{"compound": "Cs2CuI3Br", "space_group": "Immm", "method": "r2SCAN+rVV10", "net spin moment [μB/atom]": 0.07}
{"compound": "Ta2NbAu", "space_group": "P4/mmm", "method": "r2SCAN meta-GGA", "number of 5d electrons per tantalum atom in filled states": 4.0, "Ta 5d-band center vs. EF (occupied states) [eV]": -2.15, "number of 4d electrons per niobium atom in filled states": 4.4, "Nb 4d-band center vs. EF (occupied states) [eV]": -1.97, "number of 5d electrons per gold atom in filled states": 9.4, "Au 5d-band center vs. EF (occupied states) [eV]": -5.53}